First-principles data

clean (100) surface of TiN, tricarbonyl(trimethylenemethane)ruthenium adsorbed on a full inhibitor layer of diethyl disulfide (bound by Et2S2 → 2 C2H5S*; 2.8 per nm²), cell footprint 1.78 nm², gas pressure set to 10 Pa; transition-state theory on optB88-vdW//r2SCAN+rVV10 (remark: not checked against measurements; its electronic state is in doubt; with estimated vibrations); log10 of the equilibrium fractional coverage by the intact molecule, ignoring reactions (250 °C) -8.6